First-principles data

* monoclinic NaAgCd2In2S6 [Pm, No. 6], (1,1) superlattice: PET-OMat-S (machine-learned potential) K0 45 GPa
* tetragonal TiPd2 [I4/mmm, No. 139]: optPBE-vdW heat of formation -0.63 eV per atom